First-principles data

formula, symmetry, functional, free-carrier plasma frequency [eV], root-mean-square Fermi velocity [×10⁵ m/s], λ × ρ0 [×10⁻¹⁶ Ω m²], smallest intraband plasma frequency [eV], ħω_p (max) [eV], resistivity–mean free path product along the best axis [×10⁻¹⁶ Ω m²]
Ba2CoPtN, P4/mmm, DFT-r2SCAN, 1.52, 3.07, 80.1, 1.24, 1.95, 39.7